First-principles data

According to vdW-DF2, the (110) surface of Rb2TaF2Br4 (C2/m) (d_slab = 5.9 Å) has a calculated bandgap of 0.00 eV.
According to HSEsol, the (010) surface of Co2V2O7 (cobalt pyrovanadate) (C2/m) (d_slab = 8.5 Å) has a calculated bandgap of 3.28 eV.
At the HSE12 level, a (10-10) film of Y6MnSn2 (about 14 Å thick (on the ordered crystal's own axes), with Pb for the outermost Sn) shows a calculated bandgap of 0.00 eV.
According to HSE, B2 VRu (Pm-3m) has a calculated bandgap of 0.00 eV. Experiment gives VRu (Pm-3m) a band gap of 0 eV (CsCl type, a metal, no gap).
At the HSE level, the (010) surface of Cu2GeS2Se (Imm2) (11.2 Å film) shows a calculated bandgap of 0.84 eV.
According to MS1, a (10-11)-oriented slab of MgB2 (magnesium diboride) (around 11 angstroms thick, outermost magnesium swapped out for scandium) has a calculated bandgap of 0.00 eV.
At the HSE level, the (11-20) surface of Ag2PdSn (P-6m2) (d_slab = 6.0 Å) shows a calculated bandgap of 0.00 eV.
According to PBEsol+DMFT, the (0001) surface of MgMn2F6 (R-3) (d_slab = 15.2 Å) (remark: doubtful: the cell's symmetry or starting geometry may have kept it from a lower structure) has a calculated bandgap of 6.58 eV.
According to GGA-PBEsol, the (100) surface of BaAg2AlSe4 (I222) (d_slab = 10.4 Å) has a calculated bandgap of 0.00 eV.
According to HSE, the (010) surface of InAl3AsSb3 (Cm) (d_slab = 8.7 Å) has a calculated bandgap of 1.44 eV.
According to DFT-LDA, the (110) surface of Ni3Cu7 (C2/m) (d_slab = 10.2 Å) has a calculated bandgap of 0.00 eV.
At the HSE level, the (11-20) surface of HfPdNiAl (P-6m2) (d_slab = 10.4 Å) shows a calculated bandgap of 0.00 eV.
According to rev-vdW-DF2, WS2 (tungsten disulfide) (R-3m) has a calculated bandgap of 0.00 eV. In experiments on WS2 (phase not stated), the band gap is 1.4 eV (indirect, multilayer).
At the r²SCAN level, the (110) surface of Pd3CuIn2 (P4/mmm) (d_slab = 9.2 Å) shows a calculated bandgap of 0.00 eV.
At the GGA-PBEsol level, LiEuO2 (Pnma) shows a calculated bandgap of 0.00 eV.
At the r²SCAN level, Cs2TaVCl12 (P2/m) shows a calculated bandgap of 1.21 eV.
At the GGA-PBEsol level, Sr2CaMgCu4P4 (C2/m) (remark: doubtful: it relaxed to a cell whose proportions differ from the given one's by over 8%) shows a calculated bandgap of 0.00 eV.
According to HSE12s, Y5PtAu4 (P4/mmm) has a calculated bandgap of 0.00 eV.
At the HISS level, a (100)-oriented slab of HfTiV2O8 (thickness: approx. 10 Å, indexing: ordered cell, substitution: S for outermost O) shows a calculated bandgap of 0.00 eV.
According to r²SCAN, the (11-20) surface of Cs2PbF6 (P-3m1) (d_slab = 9.6 Å) has a calculated bandgap of 4.07 eV.
At the HSE level, the (100) surface of InAlS2 (C2) (d_slab = 10.0 Å) shows a calculated bandgap of 1.95 eV.
At the HSE level, La2Cu3Pd3Ni4 (Cmmm) shows a calculated bandgap of 0.00 eV.
According to HISS, a (100)-oriented slab of PdAu4Ag3 (~10 Å thick ({110} of the parent tetragonal lattice), outermost Ag replaced by Li) has a calculated bandgap of 0.00 eV.
According to PBEsol+DMFT, a (11-20)-oriented slab of Hf3TiP4 (~7 Å thick) has a calculated bandgap of 0.00 eV.